Simulation summary

substitutional Cl at the O site in low-density amorphous InGaZnO₄ (ρ = 5.24 g/cm³), averaged across sites by HISS (remark: a learned potential made the glass; not checked against measurements; some of its traps are shallow in r2SCAN, and may ionise in a larger cell) → (1−/1+) charge transition level below the CBM -0.24 eV